Q: What does r2SCAN ΔSCF give for a Ga atom (neighbours O at 1.83, 1.86, 1.87 and 1.90 Å; nearest metal Zn at 3.16 Å; 2.92 Å from the defect) at interstitial H (charge +1; as a hydroxyl; nearest metals Ga at 2.4 Å, In at 2.6 Å, Zn at 2.7 Å, Zn at 2.7 Å and Ga at 2.9 Å) in amorphous InGaZnO₄ generated with a cooling rate of 3 K/ps (remark: not checked against measurements; a learned potential made the glass; without the cell's charged background, about 0.2 eV higher per unit of positive charge)?
A: The Ga 2p core-level shift (CLS) from the mean Ga binding energy in the pristine film is 0.09 eV.

Task: estimate the HSE06 on r2SCAN geometries result for a Ga atom (neighbours O at 1.81, 1.82, 1.85 and 1.91 Å; nearest metal In at 3.05 Å; 3.91 Å from the defect) at interstitial H (charge +1; as a hydroxyl; nearest metals In at 2.8 Å, Ga at 2.9 Å, In at 2.9 Å, In at 3.1 Å and In at 3.1 Å) in amorphous indium gallium oxide with an atomic In:Ga ratio of 3:1 (remark: such values missed their lab check; a learned potential made the glass; includes a lasting rearrangement of the glass).
Answer: quadrupole interaction constant C_Q of the ⁷¹Ga nucleus 21.1 MHz and EFG tensor asymmetry 0.51

Q: What does HSE06 (partly with r2SCAN force constants) + T-matrix and Boltzmann transport give for Ce on Al's site in wurtzite AlN in P63mc (charge +1, no free-carrier scattering, 1e20 defects/cm³, averaged over directions) (remark: the same calculation in r2SCAN missed its lab check on dopants that give free carriers; the defect's scattering is probably a little low)?
A: The reduction in lattice thermal conductivity at 300 K is 68 % and the increase in inverse thermal conductivity at 300 K is 6.1 m K/kW.

Q: What does HSE06 give for a carbon atom occupying an oxygen lattice site in magnesium monoxide (MgO) (charge +2, spin 1, about C2v symmetry, nucleus: O with 6 Mg at 1.92 to 2.16 Å, 3.11 Å from the atom with the most spin, mean of 2 alike) (remark: this charge is never the stable one)?
A: The ¹⁷O isotropic hyperfine coupling constant is -3.49 MHz, the anisotropic ¹⁷O hyperfine coupling constant b (A∥ = a + 2b) is -1.94 MHz, the nuclear quadrupole coupling constant of ¹⁷O is -0.57 MHz, the asymmetry parameter of the electric-field-gradient (EFG) tensor is 0.64, the Voronoi atomic spin population ρ is 0.021 electrons and the Ns↑ − Ns↓ in the atom's PAW sphere is 0.001 electrons.

Task: estimate the RPBE//rev-vdW-DF2 result for the reaction CH2CH* → CH2C* + H* on Al-terminated Al3Ta(110) (remark: not checked against measurements).
Answer: energy change of the surface reaction, each species adsorbed on its own 0.64 eV

Task: estimate the LAK + Boltzmann transport with a constant mean free path result for ZrCuSiP in P4/nmm, No. 129 (r2SCAN-relaxed structure) (remark: the same calculation in r2SCAN missed its lab check; a component's sign depends on the scattering that is assumed; so anisotropic that a polycrystal's value can lie far from the mean).
Answer: ordinary RH at 295 K (H ∥ a, low-field limit, negative if electron-like) -12.0 ×10⁻¹⁰ m³/C, low-field ordinary Hall coefficient RH at 295 K for B ∥ c -0.924 ×10⁻¹⁰ m³/C and directional mean of the ordinary Hall coefficient for ωcτ ≪ 1 at 295 K (RH < 0 for electrons) -8.29 ×10⁻¹⁰ m³/C

Q: What does r2SCAN give for a Ga atom (bonded to 5 O; 3.53 Å from the defect) at an O vacancy (charge 0; the missing O was bonded to 3 Ga; nearest metals Ga at 1.5 Å, Ga at 1.9 Å, Ga at 2.5 Å, Ga at 3.1 Å and Ga at 3.5 Å) in amorphous gallium zinc oxide with an atomic Ga:Zn ratio of 5:1 (remark: not checked against measurements; a learned potential made the glass; with the core hole its sign may differ)?
A: The initial-state Ga 1s binding energy relative to the average for gallium in the defect-free film is -0.08 eV and the ΔEB(Ga 1s, initial state) with respect to the same site in the defect-free cell is -0.28 eV.

Q: What does r2SCAN give for an In atom (neighbours O at 2.12, 2.15, 2.21 and 2.28 Å; H at 1.73 Å; nearest metal In at 3.28 Å; 1.73 Å from the defect) at interstitial H (charge -1; as H on metal; nearest metals In at 1.7 Å, Zn at 2.8 Å, In at 3.1 Å, Ga at 3.2 Å and Ga at 3.2 Å) in a-InGaZnO (In:Ga:Zn = 3:2:1) (remark: not checked against measurements; a learned potential made the glass; usually not the lowest form at this charge; without the cell's charged background, about 0.2 eV higher per unit of positive charge; with the core hole its sign may differ)?
A: The initial-state In 1s binding energy relative to the average for indium in the defect-free film is -0.33 eV and the ΔEB(In 1s, initial state) with respect to the same site in the defect-free cell is -0.68 eV.

Task: estimate the ωB97M-V//ωB97X-D3(BJ) result for the ZrF₃ + CH₃F abstraction channel of the gas-phase ZrF₄ + CH₃ reaction (remark: this method missed its lab check on transition metals' reaction enthalpies).
Answer: 298 K reaction enthalpy 183.6 kJ/mol, Gibbs free energy of reaction at 100 °C and 1 bar 177.2 kJ/mol, Gibbs free energy of reaction at 200 °C and 1 bar 176.5 kJ/mol, Gibbs free energy of reaction at 300 °C and 1 bar 176.2 kJ/mol and Gibbs free energy of reaction at 400 °C and 1 bar 176.2 kJ/mol

Q: What does r2SCAN+rVV10 give for the etch step (*N)2SnF2 + HCl(g) → (*N)SnClF2 + *NH (HCl breaking the Sn-N back bond; once the site has reacted with 1 HF; Sn in place of the reacting Si atom; the site also has a dative bond to *NH2) on (0001) face of beta-Si₃N₄ carrying 6.0 NH₂ and 6.0 NH groups per square nanometer (computational cell spanning 1.50 nm² in the surface plane) (remark: not checked against measurements; a lower adsorbed state, with the proton already passed, may exist; a proton is already shared or passed in the adsorbed state)?
A: The energy of adsorption before reaction (negative = favourable) is -1.02 eV.

Task: estimate the optB88-vdW//rev-vdW-DF2 result for SiCl3OC(CH3)(CHC(CH3)(O)) adsorbed on Ru/Si-terminated CsCl-type RuSi(110) (remark: the same calculation in rev-vdW-DF2 missed its lab check; a lower, chelated state may have been missed).
Answer: adsorption energy E_ads (negative = bound) -1.33 eV and ΔEf (references: CH₄(g), H₂O(g), SiH₄(g), HCl(g), H₂(g)) 0.95 eV

Task: estimate the ωB97M-V//r2SCAN+rVV10 result for Mo(NtBu)2(NMe2)2 adsorbed on hydroxylated monoclinic HfO2(-111), with 2.3 terminal OH and 2.3 bridging OH per nm² (molecular adsorption, coverage 0.57 nm⁻²) (remark: not checked against measurements).
Answer: adsorption energy (negative if bound) -2.42 eV

Q: What does scalar-relativistic PBE0 give for a pair of neutral P and Hg atoms in vacuum (lowest-energy electronic solution found, vs. two non-interacting atoms) (remark: not checked against measurements)?
A: The V(r = 0.6 Å) is 965.7 eV, the V(r = 0.7 Å) is 579.1 eV, the V(r = 0.8 Å) is 356.0 eV, the V(r = 0.9 Å) is 220.3 eV, the V(r = 1 Å) is 137.5 eV and the V(r = 1.1 Å) is 87.35 eV.

Task: estimate the harmonic transition-state theory on optB88-vdW//rev-vdW-DF2 result for the dissociation of adsorbed HCN into adsorbed CN and H on the N/Ti-terminated TiN(100) surface (remark: the same calculation in rev-vdW-DF2 missed its lab check on barriers).
Answer: log10(k1/s⁻¹), forward step, T = 200 °C 6.4, log10(k1/s⁻¹), forward step, T = 300 °C 7.8, log10(k1/s⁻¹), forward step, T = 400 °C 8.8, lg(k_rev/s⁻¹) at 300 °C, site-normalised, unit coverages 5.5 and log10 of the reactive uptake coefficient per gas-surface collision at T = 300 °C -2.7

Q: What does r2SCAN+rVV10 give for the reaction Al-N + H2O → Al-OH + H-N of one molecule with one Al-N bond in a-Al₃O₃N (for a single site chosen for its low-energy transition state, bond length 1.87 Å, the Al under attack bound to 2 O and 2 N and the departing N to 4 Al, Al–N–Al angles to the bond 82°, 110° and 156°) (remark: a learned potential made the glass; other bonds change too)?
A: The change in zero-point energy on forming the prereaction complex from the gas-phase molecule and the empty glass is 0.13 eV and the ZPE correction to ΔE_rxn (relative to the separated gas molecule and glass) is 0.14 eV.

Task: estimate the rev-vdW-DF2 result for MoH2(cyclo[CCHCHCHCH])Cp adsorbed on Si-terminated tetragonal MoSi2(112) (remark: this method missed its lab check).
Answer: ΔEf (vs. Mo(s), CH₄(g), H₂(g)) 9.85 eV

Task: estimate the r2SCAN+rVV10 result for a neutral C atom on As's site in unpassivated clean GaAs(110) surface (cell cross-section 1.35 nm² parallel to the surface).
Answer: average C–host bond length in the topmost atomic layer 1.98 Å, average bond length between C in the second atomic layer and its host neighbors 2.02 Å, mean C–host bond distance with C in the 3rd atomic layer 2.04 Å, mean length of the C atom's bonds to the host (in the fourth atomic layer) 2.04 Å and mean C-host bond distance (C in the 6th atomic layer) 2.04 Å

Task: estimate the RPBE result for W5Si3 in I4/mcm.
Answer: a 9.7088 Å and lattice parameter c 5.0018 Å
Measurements on W5Si3 (I4/mcm) find a = 9.64 Å (tetragonal).

Task: estimate the transition-state theory on r2SCAN+rVV10 (no better than guessing on published processes) result for the initial uptake of HfCl4 after the inhibitor CF3COOH (100 Pa; a layer with a one-molecule gap in each cell wherever it stays) on clean Cu(111) surface versus an a-SiO₂ surface with 4.1 OH groups per nm² (under 10 Pa of precursor) (remark: this method missed its lab check on sticking probabilities; first steps on ideal surfaces, not a film's selectivity; one patch of a glass that a learned potential made; the limits are for a further step that takes 1 s or no time; the slab has a lower form; this approach missed its lab check on selectivity; uptake on Cu(111) is rough).
Answer: lower bound on the orders of magnitude by which uptake is faster on Cu(111) than on SiO₂ at 250 °C -2.1 and upper end of the range of log10(rate on Cu(111) / rate on SiO₂) for uptake at 250 °C -0.3

Q: What does ωB97M-V/C-PCM//B3LYP-D4 give for the transformation of H₂O plus GeH(GeH₃)(SiH₃)₂ into GeH₄ plus GeH(OH)(SiH₃)₂ under aqueous conditions (1 M undissociated species in pure water, implicit solvent only) (remark: checked against only a few measurements)?
A: The change in Gibbs energy on reaction at 25 °C is 19.9 kJ/mol.

Q: What does PBE0-D3(BJ)/SMD//B3LYP-D4 give for the aqueous cleavage of the Si-N bond of SiF3-NHSiH3 (a cluster model of silicon nitride) by water (helped by ethylenediamine) (3 further explicit waters, etchant at 1 mol/L, associative path) (remark: this method missed its lab check; no saddle was found, so a constrained structure stands in for it; in ωB97M-V/SMD it lies below a neighboring minimum, so is no barrier from that side)?
A: The Gibbs free energy change at 25 °C from the separated reactants to transition state 1 (Si-O bond-forming step) is 21.6 kJ/mol.

Q: What does r2SCAN+rVV10 give for a t-ZrO₂ (110) slab in vacuum (P42/nmc, 6 cation layers) (indexed with a = 3.6 Å, b = 3.6 Å, c = 5.2 Å, 2 × (O → 2 F) per 26 Å² surface cell on each side) (remark: not checked against measurements; it may have no barrier to the lower form; only metastable; the k-mesh can miss a band edge)?
A: The bulk-based electron affinity of the surface with the higher vacuum level is 3.73 eV and the bulk-based EA of the surface with the lower E_vac is 3.61 eV.

Task: estimate the LAK ΔSCF on r2SCAN geometries result for an In atom (with a share of the trapped electrons; neighbours O at 2.08, 2.13, 2.17 and 2.59 Å; nearest metal In at 2.89 Å; 1.43 Å from the defect) at an O vacancy holding one H (charge -1; as H on metal; the missing O was bonded to 3 In; nearest metals In at 1.4 Å, In at 1.9 Å, In at 2.3 Å, In at 3.1 Å and In at 3.8 Å) in amorphous In2O3 (remark: not checked against measurements; a learned potential made the glass; metals trap two of the electrons, and in HSE06 such forms are almost never as stable as charge +1; without the cell's charged background, about 0.2 eV higher per unit of positive charge).
Answer: In 3d core-level shift (CLS) from the mean In binding energy in the pristine film -0.10 eV

Q: What does RPBE//rev-vdW-DF2 give for CHNH2 adsorbed on Mo(111) (remark: the same calculation in rev-vdW-DF2 missed its lab check)?
A: The formation energy (gas-phase references: CH₄, NH₃, H₂) is 1.42 eV.

Task: estimate the detailed balance with unit sticking on RPBE//rev-vdW-DF2 result for CH₃CCH on Al-terminated RuAl(100) (remark: the same calculation in rev-vdW-DF2 missed its lab check on binding energies; the program warned about an electronic state).
Answer: log10(kd/s⁻¹) for desorption at 200 °C 5.1, log10(kd/s⁻¹) for desorption at 300 °C 7.1 and log10(kd/s⁻¹) for desorption at 400 °C 8.5

Q: What does transition-state theory on ωB97M-V//r2SCAN+rVV10 give for the reaction O-H* + GeH4 → O-GeH3* + H2 on SiO₂ (amorphous, dried, strained exposed Si, 1.4 free OH/nm²) (supercell area 1.45 nm², p_gas = 10 Pa) (remark: r2SCAN+rVV10 missed its lab check on sticking probabilities; one patch of a glass that a learned potential made; the slab has a lower form; with estimated vibrations)?
A: The log10 of the net rate per site in s⁻¹ at 150 °C, for this reaction in the absence of competing ones is -19.1, the log10 of the net rate per site in s⁻¹ at 250 °C, for this reaction in the absence of competing ones is -15.3, the log10 of the net rate per site in s⁻¹ at 350 °C, for this reaction in the absence of competing ones is -12.6 and the log10 of the net rate per site in s⁻¹ at 450 °C, for this reaction in the absence of competing ones is -10.7.

Task: estimate the r2SCAN result for a Ga atom (bonded to 4 O; 3.52 Å from the defect) at an O vacancy holding one H (charge +1; as H on metal; the missing O was bonded to 1 In and 3 Zn; nearest metals Zn at 2.0 Å, In at 2.1 Å, Zn at 2.4 Å, Zn at 2.5 Å and Zn at 3.4 Å) in a-InGaZnO (In:Ga:Zn = 3:1:2) (remark: not checked against measurements; a learned potential made the glass; without the cell's charged background, about 0.2 eV higher per unit of positive charge; with the core hole its sign may differ).
Answer: initial-state Ga 1s binding energy relative to the average for gallium in the defect-free film 0.20 eV and ΔEB(Ga 1s, initial state) with respect to the same site in the defect-free cell 0.25 eV

Q: What does r2SCAN give for In at the coincidence interface of Cu(111) with Ru(0001) (substituting on the most compressed Cu site, one solute atom per 0.72 nm², matched at 13:12 surface cells, rotated by 16.1°, Ru strained by -2.7% and -2.7%) (remark: not checked against measurements; an idealized interface, with no sites tried inside the Ru)?
A: The solute segregation energy, referenced to a substitutional site in bulk Cu (negative values favour segregation) is 0.08 eV.

Q: What does HISS give for a Si dangling bond (backed by three Si, a centre of the Pb family) near the interface of Si₂N₂O on a Si(001) substrate (0.8 Å into the Si from interface 1, total charge +1, reaction: Si-H + H on an anion → bare Si + H2) (remark: one path at one site in one model; the H2 is bound to the site; the same calculation in HSE06 missed its lab check)?
A: The energy of the initial state with respect to a lone neutral dangling bond, a free H₂ molecule and a hole at the Si VBM is -0.24 eV, the saddle-point energy measured from the separated neutral dangling bond, H₂ in vacuum and a hole at the valence band maximum of silicon is 0.43 eV and the final-state energy minus the summed energies of the lone neutral dangling bond, gas-phase H₂ and a hole at the Si valence band edge is -0.03 eV.

Q: What does LAK + Boltzmann transport give for bcc W(100) with an ordered adlayer of one H atom per primitive surface cell (primitive surface unit cell) (remark: the same calculation in r2SCAN missed its lab check; the bare face reconstructs in a wider cell; the layer's order was imposed; the layer has no moiré or disorder to scatter from)?
A: The surface diffuseness 1 − p (0 = fully specular) is 0.736 and the Δρ·d per surface, thick-film limit is 16.87 μΩ cm nm.

Task: estimate the HSE06 on r2SCAN+rVV10 geometries result for Al₀.₇₅Sc₀.₂₅N (wurtzite), Hf content 6.25% of cation sites, compensating cation vacancies 2.08% of cation sites (cell and ions relaxed to zero stress, single Al₃₂Sc₁₂Hf₃N₄₈ SQS cell) (remark: this method missed its lab check).
Answer: computed electronic band gap (counting any defect levels) 3.69 eV

Task: estimate the RPBE ΔSCF on r2SCAN+rVV10 geometries result for a Si atom (in SiH; bonded to H, and to 3 Ir of the surface) of reacted SiH2I2 (split into SiH (on Ir), H (on Ir) and 2 × I (on Ir)) on clean Ir(111) (surface concentration Γ = 0.98 nm⁻²) (remark: not checked against measurements; other products may be lower).
Answer: ΔBE(Si 2p3/2) vs. Si bonded to 2 H and 2 I in SiH₂I₂(g) after adding Φ of the adsorbate-free surface -2.89 eV